According to r²SCAN, MnSe (Amm2) has a nearest-neighbour Mn–Se distance of 2.48 Å.
According to r2SCAN+rVV10, monoclinic Nd2PaRb2Se6 (C2/m, no. 12) has a nearest-neighbour Pa–Se distance of 2.87 Å, a nearest-neighbour Nd–Se distance of 2.96 Å and a nearest-neighbour Rb–Se distance of 3.44 Å.